{"formula": "reaction Mo(PhEt)* + O* → Mo* + cyclo[C(CH2CH3)(O)CHCHCHCHCH]* on Mo(321)", "case": "PhEt: ethylbenzene", "xc": "harmonic transition-state theory on optB88-vdW//rev-vdW-DF2", "remark": "the same calculation in rev-vdW-DF2 missed its lab check on barriers; the saddle is only one stage's, and another may be higher; the barrier may be too low, as DFT didn't follow the whole path; DFT didn't follow the whole path", "log10 of the forward rate constant in s⁻¹ (200 °C, per site at unit coverages)": -13.1, "log10 of the forward rate constant in s⁻¹ (300 °C, per site at unit coverages)": -8.6, "log10 of the forward rate constant in s⁻¹ (400 °C, per site at unit coverages)": -5.4, "log10 of the backward rate constant in s⁻¹ (300 °C, per site at unit coverages)": 6.1}
{"formula": "the reaction Ru(C2H5)(Cp)* → Ru(C2H5)* + (Cp)* on Ru(10-15)", "xc": "harmonic transition-state theory on optB88-vdW//rev-vdW-DF2", "remark": "the same calculation in rev-vdW-DF2 missed its lab check on barriers", "log10 of the forward rate constant in s⁻¹ (200 °C)": 11.0, "log10 of the forward rate constant in s⁻¹ (300 °C)": 11.4, "log10 of the forward rate constant in s⁻¹ (400 °C)": 11.6, "log10 of the backward rate constant in s⁻¹ (300 °C, per site at unit coverages)": 7.8}
{"formula": "reaction Ta(CH3C(CH2)(CH3)N)* → Ta* + CH3C(CH2)(CH3)N* on N-terminated ε-TaN(10-11)", "xc": "harmonic transition-state theory on RPBE//rev-vdW-DF2", "log10 of the forward rate constant in s⁻¹ (200 °C)": -1.5, "log10 of the forward rate constant in s⁻¹ (300 °C)": 1.0, "log10 of the forward rate constant in s⁻¹ (400 °C)": 2.8, "log10 of the backward rate constant in s⁻¹ (300 °C, per site at unit coverages)": 7.8}
{"formula": "RhCl(CO)2* dissociation to Rh(CO)2* + Cl* on Cl/Rh(111) with an initial coverage of 6.0 Cl atoms/nm²", "case": "periodic surface cell of 1.01 square nanometres", "xc": "harmonic transition-state theory on RPBE//rev-vdW-DF2", "remark": "an adsorbed state may be short-lived; no saddle, and the path may rise further; may be too fast, as any rise to the separated fragments isn't counted", "log10 of the forward rate constant in s⁻¹ (200 °C)": -9.1, "log10 of the forward rate constant in s⁻¹ (300 °C)": -5.3, "log10 of the forward rate constant in s⁻¹ (400 °C)": -2.6}
{"formula": "IrH(PF3)2(a) → IrH(PF3)(a) + PF3(a) on the iridium (111) surface", "xc": "harmonic transition-state theory on optB88-vdW//rev-vdW-DF2", "remark": "the same calculation in rev-vdW-DF2 missed its lab check on barriers; the saddle has no imaginary mode on a rigid slab", "log10 of the forward rate constant in s⁻¹ (200 °C)": 8.1, "log10 of the forward rate constant in s⁻¹ (300 °C)": 8.8, "log10 of the forward rate constant in s⁻¹ (400 °C)": 9.3, "log10 of the backward rate constant in s⁻¹ (300 °C, per site at unit coverages)": 8.3}
{"formula": "*Al(C2H5)F2 → *Al(C2H5)F + *F on RuAl(100) (Al-terminated)", "xc": "harmonic transition-state theory on rev-vdW-DF2", "remark": "this method missed its lab check on barriers", "log10 of the forward rate constant in s⁻¹ (200 °C)": 2.0, "log10 of the forward rate constant in s⁻¹ (300 °C)": 3.9, "log10 of the forward rate constant in s⁻¹ (400 °C)": 5.3, "log10 of the backward rate constant in s⁻¹ (300 °C, per site at unit coverages)": 10.3, "log10 of the reaction probability per collision from the gas (300 °C)": 0.0}
{"formula": "*CH3CH2CH2CH → *CH3CH2CH2C + *H on the Al/Sc-terminated Al3Sc(111) facet", "xc": "harmonic transition-state theory on r2SCAN+rVV10//rev-vdW-DF2", "remark": "the same calculation in rev-vdW-DF2 missed its lab check on barriers", "log10 of the forward rate constant in s⁻¹ (200 °C)": 0.3, "log10 of the forward rate constant in s⁻¹ (300 °C)": 2.6, "log10 of the forward rate constant in s⁻¹ (400 °C)": 4.2, "log10 of the backward rate constant in s⁻¹ (300 °C, per site at unit coverages)": 6.6}
{"formula": "elementary step cyclo[CH(SiH2)CHCHCHCH]_ads → Cp_ads + SiH2_ads at the nickel/silicon-terminated NiSi(111) surface", "xc": "harmonic transition-state theory on rev-vdW-DF2", "remark": "this method missed its lab check on barriers; further bonds break past the saddle", "log10 of the forward rate constant in s⁻¹ (200 °C)": 9.0, "log10 of the forward rate constant in s⁻¹ (300 °C)": 9.8, "log10 of the forward rate constant in s⁻¹ (400 °C)": 10.3, "log10 of the backward rate constant in s⁻¹ (300 °C, per site at unit coverages)": 6.4}
{"formula": "the reaction CH3NH* → CH2NH* + H* on Al-terminated Al3Ti(110)", "xc": "harmonic transition-state theory on RPBE//rev-vdW-DF2", "log10 of the forward rate constant in s⁻¹ (200 °C)": -4.3, "log10 of the forward rate constant in s⁻¹ (300 °C)": -1.4, "log10 of the forward rate constant in s⁻¹ (400 °C)": 0.7, "log10 of the backward rate constant in s⁻¹ (300 °C, per site at unit coverages)": 8.3}
{"formula": "SiFI3* → SiI3* + F* on C49 TiSi2(021) (Si-terminated, a < c < b setting)", "xc": "harmonic transition-state theory on optB88-vdW//rev-vdW-DF2", "remark": "the same calculation in rev-vdW-DF2 missed its lab check on barriers; the path may rise further; only an estimate, as no saddle converged", "log10 of the forward rate constant in s⁻¹ (200 °C)": 12.9, "log10 of the forward rate constant in s⁻¹ (300 °C)": 12.9, "log10 of the forward rate constant in s⁻¹ (400 °C)": 12.9, "log10 of the reaction probability per collision from the gas (300 °C)": 0.0}